Simulation summary

Gd2W3O12 in Pbcn / r2SCAN / electric field gradient Vzz at Gd 4.31 ×10²¹ V/m² / electric field gradient asymmetry η at the gadolinium nucleus 0.28 / magnitude of CQ(Gd) 132 MHz / max. NQR freq. (Gd) 67.0 MHz
Ba2Pt6GaB in R-3m / r2SCAN / electric field gradient Vzz at Ba -2.81 ×10²¹ V/m² / electric field gradient asymmetry η at the barium nucleus 0.00 / magnitude of CQ(Ba) 16.1 MHz / max. NQR freq. (Ba) 8.03 MHz / electric field gradient Vzz at Ga -11.6 ×10²¹ V/m² / electric field gradient asymmetry η at the gallium nucleus 0.00